Q: What does r²SCAN+rVV10 give for the band of the O-H stretch of OH bonded to Hf and Si (one mode per cell) at the reacting site after the step Hf-O-H* + Hf(NMe2)4 → Hf-O-Hf(NMe2)3* + HNMe2 (earlier: HfCl4 binds at O-H and loses Cl as HCl, then H2O replaces the grafted group's Cl with OH, releasing HCl (three times)) on α-cristobalite SiO₂(101) surface with 4.9 single silanol groups per nm² (1.6 nm² cell) (remark: the product may have lower forms)?
A: The mean length of the stretching bonds is 0.975 Å and the Cartesian force constant between the bond's two atoms (along the bond) is 44.2 eV/Å².